DFT results

| Compound | System | Theory | Result |
|---|---|---|---|
| β-Si3N4 | (Mg_Si + O_i) complex, charge -1, spin 1/2, about Cs symmetry, nucleus: N with 1 O at 1.34 Å, 2 Si at 1.79 Å and 1 Mg at 2.22 Å, 1.34 Å from the atom with the most spin | PBEsol on HSE06 geometries | ¹⁴N isotropic hyperfine coupling constant 8.89 MHz; dipolar hyperfine coupling T of ¹⁴N (A∥ = A_iso + 2T) 12.6 MHz; CQ(¹⁴N) 4.00 MHz; site spin magnetisation (Voronoi-cell integration) 0.243 electrons |
| second transition state in the aqueous cleavage of the Si-O bond of Si(OH)3-OSO2OH (a cluster model of SiO2 in sulfuric acid) by water (helped by NH3) | 3 further explicit waters, etchant at 1 mol/L, associative path; at this point: Si-O breaks | B3LYP-D4/C-PCM | Si–O_LG distance (LG: leaving group) 2.340 Å; magnitude of the imaginary vibrational frequency 155 1/cm |